Al31BN32 (P-43m) was studied in r2SCAN meta-GGA, where its magnetic moment equals 0.00 μB/atom. Within r²SCAN+rVV10, a (103) slab of tetragonal SnCuAg$_2$S$_4$ (I$\bar{4}$2m, No. 121) (remark: perhaps lowered by a distortion) is found to have a surface energy γ of 0.63 J/m2. Within r²SCAN+rVV10, La12Sn5Se28 (P1) is found to have a ΔH$_f$ of -1.72 eV per atom. Co at an interstitial site in orthorhombic PdSr$_3$As$_2$ (Pnma, No. 62) was studied in r²SCAN+rVV10, against HSE06's band edges, where its E$_C$ − E$_D$ equals 0.06 eV and its depth ΔE of the deepest defect level from the closer of E$_c$ and E$_v$ equals 0.06 eV.